Computed values

Li2HfN2 (P-3m1, No. 164), V_{N} (q = 0) center, N-rich limit
functional: DFT-r2SCAN
formation energy: 4.79 eV